LaAlN₂ [P2₁/c] was studied in r2SCAN meta-GGA, where its crystallographic density D_x equals 5.46 g/cm³, its energy relative to the most stable decomposition products equals 60 meV/atom and its cohesive energy per atom equals 5.81 eV/atom.
Within r2SCAN meta-GGA, Ti3WN5 [R3m] is found to have a crystallographic density D_x of 6.85 g/cm³, a cohesive energy per atom of 6.36 eV/atom and a DOS at the Fermi level of 0.30 per eV per atom.
Within r2SCAN meta-GGA, GdAg₂₄InAl₆F₄₈ [P1̄] is found to have a crystallographic density D_x of 6.06 g/cm³, an energy relative to the most stable decomposition products of 16 meV/atom and a cohesive energy per atom of 3.96 eV/atom.
Within r2SCAN meta-GGA, Ga₂Ge₂O₇ [P2₁/c] is found to have a crystallographic density D_x of 5.54 g/cm³, an energy relative to the most stable decomposition products of 48 meV/atom and a cohesive energy per atom of 4.92 eV/atom.
RbPaSb₂ [R3̄m] was studied in r2SCAN+rVV10, where its crystallographic density D_x equals 6.23 g/cm³, its energy relative to the most stable decomposition products equals 22 meV/atom and its cohesive energy per atom equals 3.91 eV/atom.
Cu₂HgSnTe₄ [Pnma] was studied in r2SCAN+rVV10, where its crystallographic density D_x equals 6.67 g/cm³, its energy relative to the most stable decomposition products equals 33 meV/atom and its cohesive energy per atom equals 2.94 eV/atom. Measurements on Cu2HgSnTe4 (tetragonal, I-42m) find a density of 6.81 g/cm³ (calculated from X-ray cell).
Y₃Ir₃Si [C2/m] was studied in r2SCAN meta-GGA, where its crystallographic density D_x equals 10.17 g/cm³, its energy relative to the most stable decomposition products equals 50 meV/atom, its cohesive energy per atom equals 6.44 eV/atom and its DOS at the Fermi level equals 0.44 per eV per atom.
Within DFT (PBEsol), Co₂₁Zn₂C₆ [Fm3̄m] is found to have a crystallographic density D_x of 9.02 g/cm³, an energy relative to the most stable decomposition products of 50 meV/atom and a DOS at the Fermi level of 1.06 per eV per atom.
Within r2SCAN+rVV10, LiInHfZrS₆ [C2/c] is found to have a crystallographic density D_x of 4.52 g/cm³ and a cohesive energy per atom of 5.03 eV/atom.
KNdTe₂ [R3̄m] was studied in r2SCAN meta-GGA, where its crystallographic density D_x equals 4.82 g/cm³ and its energy relative to the most stable decomposition products equals -146 meV/atom.
Within r2SCAN meta-GGA, Cu₇GaAl₆O₁₄ [C2/m] is found to have a crystallographic density D_x of 5.32 g/cm³, an energy relative to the most stable decomposition products of 3 meV/atom and a cohesive energy per atom of 5.44 eV/atom.
Within r2SCAN+rVV10, ordered SnSe₀.₅S₀.₅ [R3m] is found to have a crystallographic density D_x of 5.59 g/cm³, an energy relative to the most stable decomposition products of 70 meV/atom and a cohesive energy per atom of 3.61 eV/atom.